{"formula": "Mn4Fe2PtNi3", "sg": "P4mm", "xc": "WC", "net moment [μB/atom]": 1.41}
{"formula": "ErISe", "sg": "Pmmn, #59", "case": "nanosheet, 2 layers thick", "xc": "HSE06+D3(BJ)", "remark": "not the ground state", "net moment [μB/atom]": 1.00}